Calculated properties

DFT (r2SCAN) gives wurtzite zinc telluride an electron effective mass of 0.11 m_e. In the lab, ZnTe (F-43m) shows an electron mass of 0.12 m_e (weighted average over directions). vdW-DF-C09 gives CsYHgSe$_{3}$ (space group #63) (ε_[010] = +1.5%, uniaxial) an electron effective mass of 0.22 m_e. DFT (LDA) predicts that C$_{10}$H$_{4}$Br$_{2}$N$_{4}$S$_{4}$ (space group #14) (P = 4 GPa) has an electron effective mass of 1.49 m_e. OFR2 predicts that CsHgScF$_{6}$ (space group #149) has an electron effective mass of 0.88 m_e. DFT (LDA) predicts that 3R-tungsten disulphide (space group #160) (applied [1$\bar{1}$00]–[11$\bar{2}$0] shear of +1.5%) (remark: doubtful) has an electron effective mass of 0.55 m_e. r2SCAN+D3(BJ) predicts that AuGaBrI$_{3}$ (space group #1) (remark: doubtful: this method may have relaxed the cell to another structure than the given one) has an electron effective mass of 0.79 m_e. DFT (r2SCAN) gives SrV$_{2}$O$_{5}$ (space group #59) (remark: doubtful) an electron effective mass of 2.13 m_e. DFT (PBEsol) predicts that LiTlTe$_{2}$ (space group #122) has an electron effective mass of 0.14 m_e.